r²SCAN run on reduced-density amorphous InGaZnO4 (ρ = 4.75 g cm⁻³), O atom (bonded to 2 In and 1 Ga at 1.82 to 2.16 Å), pristine structure from quench run 2 (remark: such values missed their lab check; a learned potential made the glass) finished: C_Q(¹⁷O) = 5.24 MHz, asymmetry parameter η of the electric field gradient tensor = 0.66
HSE06 on r²SCAN geometries run on amorphous In-Ga oxide (In:Ga = 3:1), O atom (bonded to 2 In and 1 Ga; to 3 In and 1 Ga without the defect; 2.42 Å from the defect) at an O vacancy holding one H (charge +1; as H on metal; the missing O was bonded to 4 In; nearest metals In at 2.1 Å, In at 2.2 Å, In at 2.3 Å, In at 3.0 Å and Ga at 3.3 Å) (remark: such values missed their lab check; a learned potential made the glass) finished: C_Q(¹⁷O) = 4.49 MHz